DFT results

Within GGA-PBEsol, amorphous Ru30Ta45C25 (melt-quenched) (remark: a learned potential made the glass) is found to have a shortest distance from C to the nearest C of 2.59 Å, a shortest distance from C to the nearest Ru of 1.95 Å, a shortest distance from C to the nearest Ta of 2.05 Å, a shortest distance from Ru to the nearest Ru of 2.34 Å, a shortest distance from Ru to the nearest Ta of 2.36 Å and a shortest distance from Ta to the nearest Ta of 2.67 Å.